Relaxed structures from a DFT study of these cases:
- a 2-atom Bi cluster on hydroxylated monoclinic HfO2(-111), with 2.3 terminal OH and 2.3 bridging OH per nm²
- a single Bi adatom on hydroxylated monoclinic HfO2(-111), with 2.3 terminal OH and 2.3 bridging OH per nm²
- a 3-atom Bi cluster on hydroxylated monoclinic HfO2(-111), with 2.3 terminal OH and 2.3 bridging OH per nm²
- a 4-atom Bi cluster on hydroxylated monoclinic HfO2(-111), with 2.3 terminal OH and 2.3 bridging OH per nm²
- a 5-atom Bi cluster on hydroxylated monoclinic HfO2(-111), with 2.3 terminal OH and 2.3 bridging OH per nm²
- a 6-atom Bi cluster on hydroxylated monoclinic HfO2(-111), with 2.3 terminal OH and 2.3 bridging OH per nm²

They can include metastable forms and reference structures, such as a clean host or a free molecule. Learned potentials proposed many of the starting structures, and made any amorphous part.

A slab (Bi3H12Hf36O78, net moment 1 μB), relaxed in r2SCAN+rVV10 with the first 45 atoms held:
129
Lattice="11.8704 0 0 -4.9449 11.0328 0 0 0 29.8" pbc="T T F"
H 5.752 0.768 2.002
H 0.146 4.445 2.002
H 6.412 8.123 2.002
O 6.536 0.736 2.554
O 0.931 4.414 2.554
O 7.197 8.091 2.554
H 7.313 2.318 2.788
H 1.708 5.995 2.788
H -3.897 9.673 2.788
O 7.826 3.063 3.194
O 2.221 6.74 3.194
O -3.384 10.418 3.194
O 10.59 0.437 3.717
O 4.985 4.115 3.717
O -0.62 7.792 3.717
O 4.18 0.523 3.891
O -1.425 4.201 3.891
O 4.84 7.878 3.891
O 1.743 1.993 4.308
Hf 9.5 2.306 4.263
O 8.008 5.67 4.308
Hf 3.895 5.984 4.263
O 2.403 9.348 4.308
Hf -1.71 9.662 4.263
Hf 6.26 0.164 4.484
O 8.253 0.694 4.527
Hf 3.756 2.563 4.467
Hf 0.655 3.842 4.484
O 2.648 4.372 4.527
Hf -1.849 6.241 4.467
Hf 6.92 7.519 4.484
O -2.957 8.05 4.527
Hf 4.416 9.918 4.467
Hf 0.508 0.409 4.787
Hf 6.773 4.087 4.787
Hf 1.168 7.764 4.787
O 5.818 2.115 5.187
O 0.212 5.793 5.187
O 6.478 9.47 5.187
O -0.556 2.245 5.378
O 5.71 5.923 5.378
O 0.105 9.6 5.378
O 8.502 3.201 5.728
O 2.897 6.879 5.728
O -2.708 10.556 5.728
O 3.699 2.772 6.438
O -1.904 6.44 6.433
O 4.358 10.12 6.435
O 6.612 0.149 6.791
O 1.014 3.825 6.795
O 7.271 7.504 6.788
O 0.206 0.298 6.938
O 6.47 3.98 6.942
O 0.867 7.654 6.939
Hf 5.483 1.984 7.31
Hf -0.109 5.648 7.296
Hf 6.147 9.331 7.295
Hf -0.264 2.276 7.545
Hf 0.393 9.633 7.545
O 4.221 0.413 7.612
O -1.379 4.09 7.614
Hf 5.993 5.957 7.561
O 4.881 7.77 7.613
O 9.625 1.677 7.666
Hf 8.513 3.486 7.743
O 4.024 5.362 7.693
O -1.587 9.037 7.669
Hf -2.7 10.854 7.749
Hf 2.904 7.177 7.751
Hf 8.358 0.121 7.986
Hf 2.77 3.79 8.006
Hf -2.844 7.478 7.972
O 8.038 5.467 8.341
O 1.767 1.79 8.357
O 2.423 9.151 8.355
O 7.238 1.952 8.505
O 1.639 5.631 8.509
O -3.979 9.305 8.507
O -1.052 6.688 8.839
O 4.545 2.99 8.869
O 5.21 10.356 8.852
O -0.29 2.519 9.574
O 6.004 6.25 9.6
O 0.376 9.899 9.576
O 8.818 3.521 9.909
O 3.202 7.229 9.929
O -2.411 10.864 9.907
O 2.415 3.642 10.102
O -3.172 7.332 10.068
O 3.079 11.019 10.081
Hf 1.465 1.67 10.512
Hf 7.759 5.343 10.46
Hf 2.122 9.046 10.514
O -0.021 5.067 10.711
O 5.595 1.395 10.77
Hf 7.586 1.928 10.805
Hf 1.981 5.602 10.795
Hf -1.11 6.885 10.801
O 6.251 8.739 10.772
Hf -3.621 9.279 10.772
Hf 5.151 10.568 10.815
Hf 4.482 3.209 10.877
O 0.245 0.081 11.016
Hf -1.253 3.461 11.035
O 6.522 3.789 10.975
O 0.898 7.449 10.999
Hf -0.606 10.822 11.042
Hf 4.968 7.154 11.069
O 4.058 5.257 11.32
O 9.657 1.565 11.407
O -1.563 8.922 11.409
O 3.241 1.621 11.566
O -2.346 5.34 11.574
O 3.913 9.041 11.571
O 0.413 2.708 12.093
O 6.785 6.408 12.124
O 1.068 10.067 12.105
H 7.29 7.266 12.4
H 0.932 3.472 12.479
H 1.586 10.816 12.506
O 7.309 1.332 12.735
O 1.672 4.976 12.694
O 7.97 8.6 12.703
H -3.094 8.53 13.223
H 8.096 1.295 13.285
H 2.437 4.895 13.283
Bi 4.815 3.481 14.304
Bi 6.915 5.455 14.354
Bi 4.201 6.334 14.864

A slab (Bi3H12Hf36O78, net moment 1 μB), relaxed in r2SCAN+rVV10 with the first 45 atoms held:
129
Lattice="11.8704 0 0 -4.9449 11.0328 0 0 0 29.8" pbc="T T F"
H 5.752 0.768 2.002
H 0.146 4.445 2.002
H 6.412 8.123 2.002
O 6.536 0.736 2.554
O 0.931 4.414 2.554
O 7.197 8.091 2.554
H 7.313 2.318 2.788
H 1.708 5.995 2.788
H -3.897 9.673 2.788
O 7.826 3.063 3.194
O 2.221 6.74 3.194
O -3.384 10.418 3.194
O 10.59 0.437 3.717
O 4.985 4.115 3.717
O -0.62 7.792 3.717
O 4.18 0.523 3.891
O -1.425 4.201 3.891
O 4.84 7.878 3.891
O 1.743 1.993 4.308
Hf 9.5 2.306 4.263
O 8.008 5.67 4.308
Hf 3.895 5.984 4.263
O 2.403 9.348 4.308
Hf -1.71 9.662 4.263
Hf 6.26 0.164 4.484
O 8.253 0.694 4.527
Hf 3.756 2.563 4.467
Hf 0.655 3.842 4.484
O 2.648 4.372 4.527
Hf -1.849 6.241 4.467
Hf 6.92 7.519 4.484
O -2.957 8.05 4.527
Hf 4.416 9.918 4.467
Hf 0.508 0.409 4.787
Hf 6.773 4.087 4.787
Hf 1.168 7.764 4.787
O 5.818 2.115 5.187
O 0.212 5.793 5.187
O 6.478 9.47 5.187
O -0.556 2.245 5.378
O 5.71 5.923 5.378
O 0.105 9.6 5.378
O 8.502 3.201 5.728
O 2.897 6.879 5.728
O -2.708 10.556 5.728
O 3.703 2.779 6.443
O -1.902 6.444 6.433
O 4.359 10.123 6.432
O 6.609 0.163 6.794
O 1.014 3.824 6.8
O 7.271 7.502 6.78
O 0.205 0.3 6.941
O 6.474 3.973 6.948
O 0.866 7.651 6.942
Hf 5.475 1.993 7.317
Hf -0.106 5.656 7.298
Hf 6.153 9.332 7.292
Hf -0.268 2.281 7.547
Hf 5.996 5.955 7.548
Hf 0.387 9.638 7.542
O 4.219 0.413 7.609
O -1.38 4.093 7.612
O 4.886 7.768 7.613
O 9.615 1.685 7.675
Hf 8.518 3.501 7.748
O 4.024 5.355 7.692
Hf 2.909 7.17 7.75
O -1.586 9.037 7.678
Hf -2.7 10.849 7.753
Hf 8.358 0.114 7.978
Hf 2.773 3.781 8.023
Hf -2.85 7.471 7.98
O 2.424 9.156 8.34
O 1.763 1.794 8.362
O 8.036 5.477 8.352
O 7.232 1.953 8.539
O 1.641 5.624 8.51
O -3.978 9.3 8.496
O -1.061 6.683 8.841
O 5.203 10.361 8.839
O 4.539 2.965 8.901
O -0.295 2.533 9.578
O 5.994 6.226 9.575
O 0.393 9.933 9.573
O 8.808 3.534 9.914
O 3.191 7.228 9.91
O -2.418 10.858 9.908
O 2.419 3.651 10.129
O -3.175 7.342 10.083
O 3.082 11.015 10.083
Hf 1.458 1.678 10.507
Hf 7.733 5.372 10.509
Hf 2.13 9.04 10.491
O -0.021 5.073 10.715
O 6.249 8.758 10.725
Hf 7.577 1.947 10.75
Hf 1.977 5.619 10.797
Hf -1.115 6.894 10.805
Hf -3.627 9.283 10.799
Hf 5.155 10.566 10.799
O 5.614 1.397 10.867
Hf 4.476 3.219 10.936
O 0.234 0.094 11.008
Hf -1.261 3.486 11.041
O 6.519 3.776 10.98
Hf 4.998 7.157 11.029
O 0.891 7.46 10.966
Hf -0.615 10.816 11.05
O 9.645 1.575 11.404
O 4.04 5.291 11.369
O -1.551 8.931 11.414
O 3.23 1.601 11.547
O -2.342 5.349 11.571
O 3.921 9.03 11.57
O 0.406 2.72 12.103
O 6.682 6.414 12.089
O 1.071 10.02 12.105
H 0.915 3.465 12.512
H 7.195 7.167 12.491
H 1.629 10.718 12.504
O 1.643 5.096 12.727
O 7.957 8.691 12.726
O 7.51 1.259 12.793
H 8.456 1.204 12.992
H -3.138 8.661 13.291
H 2.37 5.12 13.356
Bi 4.41 3.363 14.24
Bi 6.59 1.62 14.949
Bi 7.034 4.502 14.866

A slab (Bi3H12Hf36O78, net moment 1 μB), relaxed in r2SCAN+rVV10 with the first 45 atoms held:
129
Lattice="11.8704 0 0 -4.9449 11.0328 0 0 0 29.8" pbc="T T F"
H 5.752 0.768 2.002
H 0.146 4.445 2.002
H 6.412 8.123 2.002
O 6.536 0.736 2.554
O 0.931 4.414 2.554
O 7.197 8.091 2.554
H 7.313 2.318 2.788
H 1.708 5.995 2.788
H -3.897 9.673 2.788
O 7.826 3.063 3.194
O 2.221 6.74 3.194
O -3.384 10.418 3.194
O 10.59 0.437 3.717
O 4.985 4.115 3.717
O -0.62 7.792 3.717
O 4.18 0.523 3.891
O -1.425 4.201 3.891
O 4.84 7.878 3.891
O 1.743 1.993 4.308
Hf 9.5 2.306 4.263
O 8.008 5.67 4.308
Hf 3.895 5.984 4.263
O 2.403 9.348 4.308
Hf -1.71 9.662 4.263
Hf 6.26 0.164 4.484
O 8.253 0.694 4.527
Hf 3.756 2.563 4.467
Hf 0.655 3.842 4.484
O 2.648 4.372 4.527
Hf -1.849 6.241 4.467
Hf 6.92 7.519 4.484
O -2.957 8.05 4.527
Hf 4.416 9.918 4.467
Hf 0.508 0.409 4.787
Hf 6.773 4.087 4.787
Hf 1.168 7.764 4.787
O 5.818 2.115 5.187
O 0.212 5.793 5.187
O 6.478 9.47 5.187
O -0.556 2.245 5.378
O 5.71 5.923 5.378
O 0.105 9.6 5.378
O 8.502 3.201 5.728
O 2.897 6.879 5.728
O -2.708 10.556 5.728
O 3.697 2.764 6.432
O -1.902 6.447 6.437
O 4.359 10.119 6.432
O 6.61 0.147 6.784
O 1.007 3.833 6.792
O 7.27 7.502 6.795
O 0.205 0.296 6.938
O 6.468 3.98 6.944
O 0.868 7.649 6.943
Hf 5.494 1.978 7.293
Hf -0.118 5.66 7.295
Hf 6.154 9.334 7.295
Hf -0.272 2.276 7.546
Hf 0.389 9.631 7.546
O 4.226 0.41 7.623
O -1.377 4.093 7.622
Hf 5.99 5.958 7.581
O 4.886 7.769 7.622
O 9.625 1.686 7.674
O 4.01 5.359 7.686
O -1.587 9.031 7.678
Hf 8.51 3.5 7.751
Hf 2.919 7.18 7.75
Hf -2.697 10.842 7.753
Hf 8.36 0.121 7.977
Hf 2.756 3.781 7.981
Hf -2.855 7.468 7.992
O 1.766 1.787 8.349
O 8.034 5.478 8.352
O 2.427 9.153 8.351
O 7.236 1.958 8.492
O 1.633 5.633 8.527
O -3.975 9.303 8.507
O 4.54 2.997 8.838
O 5.211 10.364 8.839
O -1.054 6.67 8.858
O -0.272 2.547 9.578
O 5.971 6.201 9.614
O 0.374 9.879 9.577
O 8.8 3.525 9.917
O 3.206 7.217 9.938
O -2.41 10.874 9.926
O 8.025 0 10.062
O 2.403 3.639 10.079
O -3.175 7.338 10.089
Hf 1.471 1.673 10.505
Hf 7.717 5.362 10.508
Hf 2.125 9.05 10.505
O 5.592 1.375 10.723
Hf 2.002 5.615 10.728
Hf 7.584 1.926 10.804
Hf 4.495 3.198 10.8
O 0.01 5.075 10.8
Hf -1.116 6.89 10.821
O 6.244 8.749 10.782
Hf -3.631 9.274 10.824
Hf 5.155 10.59 10.798
O 0.244 0.094 11
Hf -1.27 3.472 11.034
O 6.503 3.757 11
O 0.912 7.439 11.017
Hf -0.603 10.819 11.04
Hf 4.987 7.169 11.147
O 4.029 5.196 11.35
O 9.659 1.583 11.406
O -1.547 8.918 11.413
O 3.911 9.089 11.525
O 3.26 1.659 11.575
O -2.336 5.336 11.564
O 0.404 2.689 12.11
O 6.74 6.368 12.09
O 1.07 10.065 12.102
H 0.916 3.397 12.549
H 7.234 7.095 12.541
H 1.589 10.812 12.506
O 7.3 1.32 12.724
O 1.805 5.073 12.797
O -3.894 8.714 12.758
H 2.702 4.842 13.089
H 8.072 1.284 13.294
H -3.107 8.695 13.308
Bi 4.277 7.715 14.325
Bi 1.518 6.79 14.415
Bi 3.527 5.512 16.11

A slab (Bi3H12Hf36O78, net moment 1 μB), relaxed in r2SCAN+rVV10 with the first 45 atoms held:
129
Lattice="11.8704 0 0 -4.9449 11.0328 0 0 0 29.8" pbc="T T F"
H 5.752 0.768 2.002
H 0.146 4.445 2.002
H 6.412 8.123 2.002
O 6.536 0.736 2.554
O 0.931 4.414 2.554
O 7.197 8.091 2.554
H 7.313 2.318 2.788
H 1.708 5.995 2.788
H -3.897 9.673 2.788
O 7.826 3.063 3.194
O 2.221 6.74 3.194
O -3.384 10.418 3.194
O 10.59 0.437 3.717
O 4.985 4.115 3.717
O -0.62 7.792 3.717
O 4.18 0.523 3.891
O -1.425 4.201 3.891
O 4.84 7.878 3.891
O 1.743 1.993 4.308
Hf 9.5 2.306 4.263
O 8.008 5.67 4.308
Hf 3.895 5.984 4.263
O 2.403 9.348 4.308
Hf -1.71 9.662 4.263
Hf 6.26 0.164 4.484
O 8.253 0.694 4.527
Hf 3.756 2.563 4.467
Hf 0.655 3.842 4.484
O 2.648 4.372 4.527
Hf -1.849 6.241 4.467
Hf 6.92 7.519 4.484
O -2.957 8.05 4.527
Hf 4.416 9.918 4.467
Hf 0.508 0.409 4.787
Hf 6.773 4.087 4.787
Hf 1.168 7.764 4.787
O 5.818 2.115 5.187
O 0.212 5.793 5.187
O 6.478 9.47 5.187
O -0.556 2.245 5.378
O 5.71 5.923 5.378
O 0.105 9.6 5.378
O 8.502 3.201 5.728
O 2.897 6.879 5.728
O -2.708 10.556 5.728
O 3.703 2.772 6.44
O -1.906 6.446 6.432
O 4.359 10.122 6.432
O 6.611 0.162 6.797
O 1.012 3.823 6.795
O 7.274 7.499 6.781
O 0.204 0.299 6.939
O 6.473 3.973 6.944
O 0.864 7.657 6.942
Hf 5.479 1.985 7.309
Hf -0.11 5.657 7.295
Hf 6.155 9.329 7.291
Hf -0.269 2.278 7.54
Hf 5.998 5.953 7.548
O 4.22 0.414 7.612
O -1.383 4.092 7.606
O 4.887 7.767 7.613
Hf 0.388 9.64 7.566
O 9.615 1.684 7.671
Hf 8.515 3.502 7.747
O 4.025 5.355 7.68
Hf 2.908 7.173 7.746
O -1.582 9.036 7.68
Hf -2.697 10.845 7.758
Hf 8.361 0.115 7.979
Hf 2.767 3.792 8.005
Hf -2.85 7.473 7.982
O 2.432 9.155 8.337
O 1.765 1.791 8.355
O 8.037 5.474 8.353
O 7.23 1.955 8.541
O 1.637 5.633 8.496
O -3.976 9.301 8.496
O -1.062 6.681 8.839
O 5.21 10.359 8.838
O 4.553 2.982 8.884
O -0.3 2.531 9.568
O 5.991 6.217 9.577
O 0.392 9.929 9.599
O 8.81 3.527 9.913
O 3.206 7.21 9.908
O -2.407 10.852 9.926
O 2.415 3.673 10.091
O -3.181 7.334 10.082
O 3.092 11.02 10.084
Hf 1.453 1.674 10.489
Hf 7.737 5.368 10.511
Hf 2.134 9.031 10.482
O -0.016 5.066 10.711
O 6.26 8.748 10.729
Hf 7.585 1.944 10.752
Hf 1.982 5.614 10.791
Hf -1.113 6.891 10.803
Hf -3.612 9.277 10.807
Hf 5.162 10.556 10.798
O 5.625 1.4 10.896
Hf 4.483 3.228 10.883
O 0.237 0.09 11.003
Hf -1.254 3.483 11.033
O 6.523 3.776 10.998
Hf 5.006 7.152 11.035
O 0.897 7.448 10.954
Hf -0.615 10.831 11.118
O 9.649 1.569 11.414
O 4.046 5.274 11.396
O -1.542 8.903 11.399
O 3.233 1.659 11.476
O -2.342 5.34 11.575
O 3.931 9.021 11.565
O 0.412 2.716 12.093
O 6.683 6.395 12.1
O 1.132 9.982 12.085
H 0.925 3.459 12.501
H 7.198 7.14 12.509
H 1.647 10.641 12.578
O 1.642 5.081 12.723
O 7.966 8.704 12.735
O 7.532 1.394 12.843
H 8.484 1.317 13.014
H 2.391 5.092 13.326
H -3.12 8.677 13.29
Bi 4.321 3.291 14.38
Bi 3.929 0.397 14.503
Bi 6.572 1.57 14.965

A slab (Bi3H12Hf36O78, net moment 1 μB), relaxed in r2SCAN+rVV10 with the first 45 atoms held:
129
Lattice="11.8704 0 0 -4.9449 11.0328 0 0 0 29.8" pbc="T T F"
H 5.752 0.768 2.002
H 0.146 4.445 2.002
H 6.412 8.123 2.002
O 6.536 0.736 2.554
O 0.931 4.414 2.554
O 7.197 8.091 2.554
H 7.313 2.318 2.788
H 1.708 5.995 2.788
H -3.897 9.673 2.788
O 7.826 3.063 3.194
O 2.221 6.74 3.194
O -3.384 10.418 3.194
O 10.59 0.437 3.717
O 4.985 4.115 3.717
O -0.62 7.792 3.717
O 4.18 0.523 3.891
O -1.425 4.201 3.891
O 4.84 7.878 3.891
O 1.743 1.993 4.308
Hf 9.5 2.306 4.263
O 8.008 5.67 4.308
Hf 3.895 5.984 4.263
O 2.403 9.348 4.308
Hf -1.71 9.662 4.263
Hf 6.26 0.164 4.484
O 8.253 0.694 4.527
Hf 3.756 2.563 4.467
Hf 0.655 3.842 4.484
O 2.648 4.372 4.527
Hf -1.849 6.241 4.467
Hf 6.92 7.519 4.484
O -2.957 8.05 4.527
Hf 4.416 9.918 4.467
Hf 0.508 0.409 4.787
Hf 6.773 4.087 4.787
Hf 1.168 7.764 4.787
O 5.818 2.115 5.187
O 0.212 5.793 5.187
O 6.478 9.47 5.187
O -0.556 2.245 5.378
O 5.71 5.923 5.378
O 0.105 9.6 5.378
O 8.502 3.201 5.728
O 2.897 6.879 5.728
O -2.708 10.556 5.728
O 3.699 2.771 6.433
O -1.904 6.447 6.434
O 4.36 10.118 6.435
O 6.612 0.145 6.787
O 1.01 3.826 6.785
O 7.273 7.511 6.796
O 0.205 0.295 6.941
O 6.468 3.981 6.944
O 0.862 7.652 6.939
Hf 5.492 1.982 7.294
Hf -0.111 5.655 7.295
Hf 6.147 9.334 7.296
Hf -0.268 2.278 7.546
Hf 0.388 9.631 7.542
O 4.222 0.413 7.608
O -1.379 4.09 7.609
Hf 5.996 5.963 7.581
O 4.884 7.768 7.62
O 9.628 1.678 7.677
Hf 8.512 3.493 7.747
O 4.026 5.361 7.694
O -1.593 9.037 7.675
Hf -2.696 10.854 7.745
Hf 2.911 7.169 7.759
Hf 8.36 0.118 7.983
Hf 2.755 3.795 7.985
Hf -2.848 7.466 7.985
O 1.771 1.795 8.348
O 8.043 5.474 8.343
O 2.422 9.147 8.351
O 7.236 1.954 8.494
O 1.634 5.63 8.504
O -3.981 9.31 8.527
O 4.542 2.998 8.842
O -1.057 6.677 8.845
O 5.208 10.344 8.854
O -0.276 2.546 9.574
O 6.013 6.248 9.62
O 0.358 9.884 9.575
O 8.813 3.52 9.912
O 3.207 7.202 9.945
O -2.401 10.88 9.915
O 2.415 3.65 10.08
O -3.173 7.34 10.09
O 3.073 11.028 10.065
Hf 1.472 1.692 10.504
Hf 7.745 5.343 10.492
Hf 2.112 9.034 10.492
O 5.591 1.376 10.736
O -0.004 5.064 10.742
Hf 7.585 1.921 10.801
Hf 4.491 3.21 10.806
Hf 1.995 5.602 10.807
Hf -1.109 6.876 10.809
Hf -3.614 9.303 10.754
Hf 5.144 10.587 10.817
O 6.277 8.769 10.868
O 0.237 0.113 10.953
Hf -1.258 3.469 11.04
O 6.509 3.745 10.971
O 0.895 7.445 11
Hf -0.6 10.827 11.045
Hf 4.993 7.171 11.139
O 9.66 1.574 11.412
O 4.058 5.215 11.375
O -1.577 8.905 11.418
O 3.891 9.065 11.507
O 3.261 1.657 11.576
O -2.336 5.328 11.577
O 0.419 2.707 12.105
O 6.742 6.307 12.057
O 1.065 10.057 12.1
H 0.935 3.454 12.508
H 1.586 10.801 12.503
O 7.3 1.325 12.727
O 1.709 5.024 12.737
O -3.75 9.226 12.864
H 6.954 6.367 12.995
H 8.089 1.269 13.272
H 2.498 4.995 13.284
H -2.915 8.97 13.271
Bi 4.423 7.834 14.306
Bi 6.596 9.819 14.458
Bi 6.772 7.277 15.942

A slab (Bi3H12Hf36O78, net moment 1 μB), relaxed in r2SCAN+rVV10 with the first 45 atoms held:
129
Lattice="11.8704 0 0 -4.9449 11.0328 0 0 0 29.8" pbc="T T F"
H 5.752 0.768 2.002
H 0.146 4.445 2.002
H 6.412 8.123 2.002
O 6.536 0.736 2.554
O 0.931 4.414 2.554
O 7.197 8.091 2.554
H 7.313 2.318 2.788
H 1.708 5.995 2.788
H -3.897 9.673 2.788
O 7.826 3.063 3.194
O 2.221 6.74 3.194
O -3.384 10.418 3.194
O 10.59 0.437 3.717
O 4.985 4.115 3.717
O -0.62 7.792 3.717
O 4.18 0.523 3.891
O -1.425 4.201 3.891
O 4.84 7.878 3.891
O 1.743 1.993 4.308
Hf 9.5 2.306 4.263
O 8.008 5.67 4.308
Hf 3.895 5.984 4.263
O 2.403 9.348 4.308
Hf -1.71 9.662 4.263
Hf 6.26 0.164 4.484
O 8.253 0.694 4.527
Hf 3.756 2.563 4.467
Hf 0.655 3.842 4.484
O 2.648 4.372 4.527
Hf -1.849 6.241 4.467
Hf 6.92 7.519 4.484
O -2.957 8.05 4.527
Hf 4.416 9.918 4.467
Hf 0.508 0.409 4.787
Hf 6.773 4.087 4.787
Hf 1.168 7.764 4.787
O 5.818 2.115 5.187
O 0.212 5.793 5.187
O 6.478 9.47 5.187
O -0.556 2.245 5.378
O 5.71 5.923 5.378
O 0.105 9.6 5.378
O 8.502 3.201 5.728
O 2.897 6.879 5.728
O -2.708 10.556 5.728
O 3.701 2.767 6.434
O -1.905 6.441 6.436
O 4.359 10.125 6.433
O 6.614 0.148 6.785
O 1.007 3.833 6.796
O 7.272 7.501 6.787
O 0.203 0.303 6.944
O 6.467 3.974 6.939
O 0.866 7.65 6.941
Hf 5.495 1.977 7.295
Hf -0.119 5.657 7.298
Hf 6.153 9.337 7.294
Hf 5.993 5.954 7.541
Hf 0.392 9.633 7.547
O 4.227 0.412 7.613
Hf -0.271 2.284 7.58
O -1.381 4.09 7.622
O 4.882 7.769 7.607
O 9.628 1.682 7.689
O 4.011 5.359 7.674
Hf 2.91 7.178 7.745
O -1.582 9.034 7.675
Hf -2.698 10.848 7.748
Hf 8.516 3.491 7.759
Hf 8.36 0.116 7.985
Hf 2.757 3.788 7.983
Hf -2.849 7.473 7.985
O 1.777 1.797 8.344
O 2.43 9.151 8.348
O 8.028 5.47 8.35
O 7.238 1.951 8.504
O 1.625 5.631 8.528
O -3.974 9.31 8.494
O 4.549 3.002 8.845
O 5.202 10.354 8.842
O -1.053 6.672 8.857
O -0.263 2.554 9.617
O 5.962 6.206 9.573
O 0.382 9.891 9.577
O 8.808 3.521 9.944
O 3.202 7.204 9.912
O -2.397 10.875 9.914
O 2.43 3.66 10.089
O -3.192 7.352 10.066
O 3.074 11.004 10.081
Hf 1.474 1.667 10.492
Hf 7.716 5.356 10.49
Hf 2.132 9.046 10.506
O 5.599 1.386 10.738
Hf 1.992 5.621 10.748
O 6.251 8.734 10.734
Hf 7.6 1.924 10.807
Hf 4.497 3.199 10.808
Hf -1.121 6.908 10.824
Hf -3.625 9.278 10.802
Hf 5.151 10.566 10.806
O 0.01 5.083 10.859
O 0.241 0.072 10.97
O 6.498 3.767 11.001
Hf 5.006 7.152 11.042
O 0.907 7.459 10.983
Hf -0.599 10.825 11.04
Hf -1.274 3.489 11.14
O 9.662 1.537 11.374
O 4.024 5.238 11.419
O -1.55 8.928 11.413
O -2.375 5.385 11.498
O 3.269 1.656 11.575
O 3.921 9.011 11.577
O 0.466 2.617 12.076
O 6.669 6.381 12.097
O 1.079 10.065 12.105
H 7.19 7.125 12.501
H 1.595 10.812 12.508
O 7.311 1.347 12.735
O 7.958 8.677 12.725
H 0.879 3.069 12.821
O 1.807 5.355 12.848
H 8.098 1.32 13.287
H 2.667 5.24 13.27
H -3.129 8.624 13.279
Bi 9.969 4.19 14.307
Bi 0.274 6.164 14.379
Bi 0.381 3.757 16.068

A slab (Bi3H12Hf36O78, net moment 1 μB), relaxed in PBEsol with the first 45 atoms held:
129
Lattice="11.8704 0 0 -4.9449 11.0328 0 0 0 29.8" pbc="T T F"
H 5.752 0.768 2.002
H 0.146 4.445 2.002
H 6.412 8.123 2.002
O 6.536 0.736 2.554
O 0.931 4.414 2.554
O 7.197 8.091 2.554
H 7.313 2.318 2.788
H 1.708 5.995 2.788
H -3.897 9.673 2.788
O 7.826 3.063 3.194
O 2.221 6.74 3.194
O -3.384 10.418 3.194
O 10.59 0.437 3.717
O 4.985 4.115 3.717
O -0.62 7.792 3.717
O 4.18 0.523 3.891
O -1.425 4.201 3.891
O 4.84 7.878 3.891
O 1.743 1.993 4.308
Hf 9.5 2.306 4.263
O 8.008 5.67 4.308
Hf 3.895 5.984 4.263
O 2.403 9.348 4.308
Hf -1.71 9.662 4.263
Hf 6.26 0.164 4.484
O 8.253 0.694 4.527
Hf 3.756 2.563 4.467
Hf 0.655 3.842 4.484
O 2.648 4.372 4.527
Hf -1.849 6.241 4.467
Hf 6.92 7.519 4.484
O -2.957 8.05 4.527
Hf 4.416 9.918 4.467
Hf 0.508 0.409 4.787
Hf 6.773 4.087 4.787
Hf 1.168 7.764 4.787
O 5.818 2.115 5.187
O 0.212 5.793 5.187
O 6.478 9.47 5.187
O -0.556 2.245 5.378
O 5.71 5.923 5.378
O 0.105 9.6 5.378
O 8.502 3.201 5.728
O 2.897 6.879 5.728
O -2.708 10.556 5.728
O 3.704 2.775 6.439
O -1.903 6.45 6.431
O 4.362 10.128 6.431
O 6.612 0.165 6.798
O 1.013 3.827 6.795
O 7.276 7.504 6.781
O 0.208 0.3 6.936
O 6.477 3.974 6.941
O 0.868 7.658 6.94
Hf 5.478 1.982 7.302
Hf -0.11 5.654 7.288
Hf 6.154 9.326 7.284
Hf -0.264 2.282 7.539
Hf 6.003 5.958 7.545
O 4.217 0.414 7.604
O -1.385 4.093 7.596
O 4.884 7.768 7.6
Hf 0.393 9.644 7.567
O 9.619 1.687 7.68
Hf 8.512 3.503 7.747
O 4.028 5.359 7.688
Hf 2.904 7.172 7.747
O -1.58 9.04 7.689
Hf -2.7 10.847 7.759
Hf 8.364 0.12 7.981
Hf 2.77 3.797 8.006
Hf -2.846 7.478 7.983
O 2.43 9.157 8.339
O 1.76 1.793 8.359
O 8.032 5.476 8.354
O 7.23 1.956 8.539
O 1.636 5.631 8.5
O -3.976 9.301 8.499
O -1.059 6.678 8.834
O 5.211 10.355 8.833
O 4.554 2.98 8.878
O -0.301 2.546 9.566
O 5.992 6.234 9.572
O 0.392 9.932 9.598
O 8.809 3.53 9.915
O 3.205 7.21 9.909
O -2.406 10.86 9.93
O 2.422 3.675 10.086
O -3.174 7.34 10.075
O 3.098 11.026 10.079
Hf 1.45 1.679 10.494
Hf 7.734 5.375 10.512
Hf 2.132 9.033 10.483
Hf 7.587 1.952 10.741
O -0.012 5.078 10.73
O 6.265 8.758 10.739
Hf 1.989 5.618 10.786
Hf -1.113 6.893 10.795
Hf -3.607 9.285 10.795
Hf 5.161 10.555 10.79
O 5.626 1.41 10.895
Hf 4.481 3.228 10.876
O 0.237 0.094 11.009
Hf -1.248 3.487 11.037
O 6.522 3.781 10.998
Hf 5.014 7.155 11.038
O 0.901 7.45 10.973
Hf -0.61 10.837 11.123
O 9.644 1.574 11.426
O 4.049 5.278 11.4
O -1.542 8.91 11.405
O 3.236 1.663 11.48
O -2.338 5.348 11.563
O 3.935 9.024 11.553
O 0.418 2.734 12.082
O 6.695 6.415 12.086
O 1.149 10.009 12.078
H 0.947 3.519 12.464
H 7.226 7.202 12.473
H 1.679 10.715 12.522
O 1.666 4.981 12.699
O 7.968 8.629 12.711
O 7.535 1.331 12.823
H 8.508 1.246 12.949
H -3.09 8.572 13.241
H 2.457 4.922 13.266
Bi 4.353 3.252 14.388
Bi 3.978 0.359 14.492
Bi 6.609 1.54 14.951
